Calculated properties

bare TiN(100), surface Ti atom (bonded to 5 N, and to N of the adsorbate; level with the adsorbate-free surface's top heavy atom; one of 3 alike) beside intact adsorbed ZrCp(NMe2)3, coverage 0.86 per nm² by r2SCAN+rVV10 => shortest bond length Ti-N 2.11 Å, longest bond length Ti-N 2.15 Å, bond length Ti-N (to the adsorbate) 2.26 Å
Ru(0001), with a quarter layer of O in hcp hollows (2×2), Ti atom (in C6H18N3Ti; bonded to 3 N, and to 2 O of the surface) of the adsorbed product of the step Ti(NMe2)4 → Ti(NMe2)3* + NMe2*, coverage 0.99 per nm² by r2SCAN+rVV10 (remark: the product may have lower forms) => shortest bond length Ti-N 1.93 Å, longest bond length Ti-N 2.11 Å, shortest bond length Ti-O (to the surface) 1.89 Å, longest bond length Ti-O (to the surface) 2.09 Å, height above the adsorbate-free surface's top heavy atom 1.5 Å